Calculated properties

compound  system  method  remark  result
hydroxylated α-cristobalite SiO2(101) with 4.9 single silanols per nm²  reaction O-BEt2* + O3 → O-BEt(OOOEt)* (oxidant's insertion; following O-H* + BEt3 → O-BEt2* + C2H6; the grafted B is bonded to one O of the surface), periodic surface cell, 1.63 nm²  HSE06-D3(BJ)//r2SCAN+rVV10  not checked against measurements  E_rxn (product vs. separated reactants) -3.60 eV
reaction Al(CH3)3* → Al(CH3)2* + CH3* on Al-terminated RuAl(100) precovered with 1.9 chd per nm²  1.61 nm² cell, chd: 1,3-cyclohexadiene  r2SCAN+rVV10//rev-vdW-DF2  this method puts whole depositions too far uphill; the program warned about an electronic state  ΔE_r (each adsorbed species calculated separately) 0.28 eV
dissociation of adsorbed BHOC(CH3)(CHC(CH3)(O)) into adsorbed BOC(CH3)(CHC(CH3)(O)) and an adsorbed H atom on the (100) surface of Rh  -  r2SCAN+rVV10//rev-vdW-DF2  not checked against measurements; a bond is so stretched that an adsorbate may be little more than its pieces  ΔE_r (each adsorbed species calculated separately) -0.88 eV
elementary step HCOOH* + O* ⟶ HCOO* + OH* on O-precovered Mo(110) at 6.2 O per nm²  cell cross-section 1.12 nm^2  r2SCAN+rVV10//rev-vdW-DF2  not checked against measurements  ΔE_r (each adsorbed species calculated separately) -0.32 eV
elementary step N2H4* + O* ⟶ NH2NH* + OH* on O-precovered Ru(10-15) at 8.9 O per nm²  cell cross-section 1.35 nm^2  r2SCAN+rVV10//rev-vdW-DF2  not checked against measurements; the layer rearranges into a higher form than its reference, and a lower one may exist; the search may have missed a lower arrangement of the layer  ΔE_r (each adsorbed species calculated separately) 0.06 eV